1. rhombohedral scandium carbide Sc8C5 (space group R-3m): r2SCAN+rVV10 (remark: the magnetic order is undecided) magnetization M 0.15 μB/atom
2. monoclinic thallium mercury sulfide Tl2Hg3S4 (space group C2/c): r2SCAN+rVV10 magnetization M 0.00 μB/atom
3. hexagonal intermetallic Mn3Al9Sn (space group P63/mmc): DFT-r2SCAN magnetization M 0.00 μB/atom
4. Sc4GeS3 (space group C2/m): r2SCAN+rVV10 magnetization M 0.00 μB/atom
5. triclinic PtTe2Cl6 (space group P-1): r2SCAN+rVV10 magnetization M 0.00 μB/atom
6. In2CrTe4 (space group P-3m1): r2SCAN+rVV10 (remark: the magnetic order is undecided) magnetization M 0.56 μB/atom
7. monoclinic PbCu2CdSeS3 (space group Cm): DFT-r2SCAN magnetization M 0.00 μB/atom
8. trigonal intermetallic Co7Ni2 (space group P-31m): DFT-r2SCAN magnetization M 1.58 μB/atom
9. orthorhombic praseodymium aluminum telluride Pr2AlTe (space group Cmcm): DFT-r2SCAN (remark: 4f moments left out) magnetization M 0.00 μB/atom
10. Ag2GeSeS2 (space group Cmc21): DFT-r2SCAN magnetization M 0.00 μB/atom
11. hexagonal strontium platinum antimonide SrPtSb (space group P-6m2): DFT-r2SCAN magnetization M 0.00 μB/atom
12. triclinic zinc beryllium rhodium sulfide Zn7Be8RhS16 (space group P1): DFT-r2SCAN (remark: the magnetic order is undecided) magnetization M 0.09 μB/atom
13. CsNa2F3 (space group Immm): r2SCAN+rVV10 magnetization M 0.00 μB/atom
14. orthorhombic gallium aluminum antimonide GaAl4Sb5 (space group Imm2): DFT-HSE06 magnetization M 0.00 μB/atom
15. InTiS2 (space group R-3m): DFT-r2SCAN magnetization M 0.00 μB/atom
16. monoclinic Cu8Hg3RhSi4Te8Se8 (space group C2): r2SCAN+rVV10 magnetization M 0.00 μB/atom
17. trigonal Al4C2SeS (space group P3m1): DFT-HSE06 magnetization M 0.00 μB/atom
18. tetragonal HgZnSi2As4 (space group I-4): DFT-r2SCAN magnetization M 0.00 μB/atom
19. monoclinic Sc2(SeO3)(SeO4)(TeO3) (space group P21/c): r2SCAN+rVV10 magnetization M 0.00 μB/atom
20. hexagonal intermetallic La3MgBi5 (space group P63/mcm): r2SCAN+rVV10 magnetization M 0.00 μB/atom
21. Ta2Ni3Ru3 (space group P-6m2): DFT-r2SCAN (remark: the magnetic order is undecided) magnetization M 0.11 μB/atom
22. monoclinic lead zirconium oxide Pb2Zr3O8 (space group C2/m): DFT-r2SCAN magnetization M 0.00 μB/atom
23. Sc15In16ZrS48 (space group P1): HSE06+D3 (remark: the magnetic order is undecided) magnetization M 0.01 μB/atom
24. Y5Ir2Au (space group I4/mcm): DFT-r2SCAN magnetization M 0.00 μB/atom
25. monoclinic neodymium niobate: DFT-r2SCAN (remark: 4f moments left out) magnetization M 0.00 μB/atom
26. orthorhombic iron cobalt germanide FeCo3Ge (space group Cmcm): DFT-r2SCAN magnetization M 1.51 μB/atom
27. monoclinic calcium magnesium phosphide Ca2Mg2P3 (space group C2/m): DFT-r2SCAN magnetization M 0.00 μB/atom
28. trigonal intermetallic Y2Ga7 (space group P-3m1): DFT-r2SCAN magnetization M 0.00 μB/atom
29. YPd4Si2 (space group P42/mnm): DFT-r2SCAN magnetization M 0.00 μB/atom
30. hexagonal holmium digallide (space group P6/mmm): DFT-r2SCAN (remark: 4f moments left out) magnetization M 0.00 μB/atom
31. triclinic NbBr4Cl (space group P-1): r2SCAN+rVV10 magnetization M 0.00 μB/atom
32. rhombohedral yttrium indium telluride YInTe2 (space group R-3m): HSEsol magnetization M 0.00 μB/atom